{"formula": "NaLi3Cl3Br", "sg": "Pm-3m", "xc": "r2SCAN meta-GGA", "mean electronic relative permittivity": 2.786, "long-wavelength refractive index (mean over directions)": 1.669, "birefringence (extraordinary less ordinary index)": 0.000}
{"formula": "CoPdSn4", "sg": "P4/mmm", "xc": "MACE-MPA-0 (machine-learned potential)", "remark": "without LO-TO splitting", "highest zone-center phonon [cm-1]": 177}
{"formula": "KRbS", "sg": "#194", "xc": "DFT (PBEsol)", "electron effective mass [m_e]": 0.29}
{"formula": "In4NP2Sb", "sg": "#156", "xc": "SCAN", "remark": "doubtful: it includes the strain energy of another functional's geometry", "formation energy [eV/atom]": -0.03}
{"formula": "GeNb3C3Sn", "sg": "#38", "xc": "HSE06 hybrid DFT", "density of states within about 0.2 eV of the Fermi level [states/eV per atom]": 0.247}
{"formula": "TiW", "sg": "Cmmm", "xc": "HSE06 hybrid DFT", "volume [Å³/atom]": 16.0}
{"formula": "Ti2W", "sg": "#139", "xc": "DFT-LDA", "density of states within about 0.2 eV of the Fermi level [states/eV per atom]": 1.717, "mean Fermi velocity [10⁵ m/s]": 2.633}
{"formula": "VCo", "sg": "#221", "xc": "DFT (PBEsol)", "lattice constant a [Å]": 2.856, "density [g/cm³]": 7.828, "mean distance to the nearest neighbour [Å]": 2.474}